First-principles data

tetragonal Ca2 Ge1 O6 Sn1 in I4/m, #87 was studied in r²SCAN, where its atomic volume equals 11.5 Å^3/atom.
C2H6Cd in P21/c (+4.5% shear strain between [010] and [100]) was studied in r2SCAN+D3(BJ), where its conduction-band effective mass equals 0.98 m0.
LiF2H in R-3m (+4.5% biaxial strain in the (11-20) plane) was studied in GW (G0W0 from PBEsol), where its calculated band gap equals 12.22 eV.
rhombohedral Cl2 F6 Os1 in R-3, #148 was studied in r²SCAN, where its magnetic moment equals 0.22 Bohr magnetons per atom.
tetragonal Cl8 K1 Na1 Tl2 in I-4, #82 (-1% uniaxial strain along [100]) was studied in MACE-MPA-0 (machine-learned potential), where its atomic volume equals 31.2 Å^3/atom.
tetragonal Au2 O5 Ru1 in I4mm, #107 was studied in DFT-LDA, where its electronic DOS in a window of about ±0.2 eV centered on the Fermi energy equals 0.299 states/eV per atom.
An isolated sheet of magnesium dichloride was studied in DFT-LDA, where its directionally averaged hole effective mass (harmonic mean) equals 0.847 m0.
Within GGA-PBEsol, rhombohedral Sb1 Sc2 Se1 in R-3m, #166 is found to have an atomic volume of 21.9 Å^3/atom.
monoclinic Mg1 Pb3 Sr2 in Cm, #8 was studied in PET-OMat-S (machine-learned potential), where its atomic volume equals 33.4 Å^3/atom.
Within GGA-PBEsol, monoclinic Bi2 O2 Se3 Sr2 in C2/m, #12 (-3% biaxial strain in the (001) plane) is found to have a directionally averaged hole effective mass (harmonic mean) of 0.361 m0, a strain energy of 14.55 meV atom⁻¹ and a ⟨σ∥⟩ (tension positive) of -3.288 GPa.
rhombohedral Bi1 Cs3 Cu1 Rb2 Sb1 in R3m, #160 (at 2 GPa) was studied in HSE, where its conduction-band effective mass equals 0.19 m0.
Within GGA-PBEsol, Pd2NiSi2 in P3m1 is found to have an atomic volume of 15.1 Å^3/atom.
Ca2AgPt3 in R-3m was studied in r²SCAN, where its atomic volume equals 19.2 Å^3/atom.
Within MACE-MPA-0 (machine-learned potential), PbHgTe2 in C2/m (R-3m order) is found to have an atomic volume of 32.8 Å^3/atom.
tetragonal Ag2 Ni1 Sn1 in P4/nmm, #129 was studied in PET-OMat-S (machine-learned potential), where its elastic stiffness coefficient c44 equals 35.81 GPa, its isotropic Poisson ratio (VRH) equals 0.407, its longitudinal sound velocity vl (polycrystalline) equals 3.459 km/s, its transverse elastic wave velocity in the polycrystal equals 1.370 km/s and its θD^el equals 179.4 K.
rhombohedral bismuth nickelate in R-3c, #167 was studied in WC, where its atomic volume equals 10.9 Å^3/atom.